| Crystal | Symmetry | Functional | Remark | Electronic DOS in a window of about ±0.4 eV centered on the Fermi energy [states/eV per atom] |
|---|---|---|---|---|
| trigonal GaZnAg | P3m1, no. 156 | r2SCAN+SOC | doubtful | 0.322 |
| trigonal Ti₈Si₂C₃N₃ | P-3m1, no. 164 | SCAN | - | 0.307 |